Computed values

HSE06 predicts that the (110) surface of BaVS3 (C2221) (22.9 Å film) has a largest local spin magnetic moment μ_spin of 1.050 μ_B.
r2SCAN predicts that GdZnAsO (P4/nmm) has a largest local spin magnetic moment μ_spin of 6.916 μ_B.
PBEsol gives the (010) surface of Sr2PbO4-type manganese orthogermanate (13.9 Å thick film) (remark: not the ground state; doubtful: the result may have an error that comes from the set-up or the analysis) a largest local spin magnetic moment μ_spin of 4.193 μ_B.
MS0 predicts that the (001) surface of Ba2VO4 (I4/mmm) (6.6 Å film) has a largest local spin magnetic moment μ_spin of 0.984 μ_B.